{"compound": "half-Heusler DyNiBi", "system": "N_Bi center", "method": "r²SCAN with HSE06 band edges", "remark": "4f levels left out", "transition level ε(0/-) measured from the VBM [eV]": 0.06, "transition level ε(0/-) measured down from the CBM [eV]": 0.24, "transition level ε(-/2-) measured from the VBM [eV]": 0.25, "transition level ε(-/2-) measured down from the CBM [eV]": 0.06}
{"compound": "10H-zinc(II) sulfide", "space_group": "P6_3mc, hexagonal", "system": "H_i center", "method": "r²SCAN with HSE06 band edges", "transition level ε(+/-) measured from the VBM [eV]": 2.14, "transition level ε(+/-) measured down from the CBM [eV]": 1.24}
{"compound": "Ca5Bi3F", "space_group": "I4/mcm", "system": "C on Bi's site, site 8h at 0.34 0.84 0", "method": "r²SCAN+rVV10 with HSE06 band edges", "transition level ε(0/-) measured from the VBM [eV]": 0.01, "transition level ε(0/-) measured down from the CBM [eV]": 0.42}
{"compound": "BaHgSe2", "space_group": "Pmc21", "system": "N on Se's site, site 2b at 0.5 0.02 0.28", "method": "r²SCAN+rVV10 with HSE06 band edges", "transition level ε(2+/+) measured from the VBM [eV]": 0.36, "transition level ε(2+/+) measured down from the CBM [eV]": 1.21, "transition level ε(+/0) measured from the VBM [eV]": 0.65, "transition level ε(+/0) measured down from the CBM [eV]": 0.91, "transition level ε(0/-) measured from the VBM [eV]": 0.69, "transition level ε(0/-) measured down from the CBM [eV]": 0.88}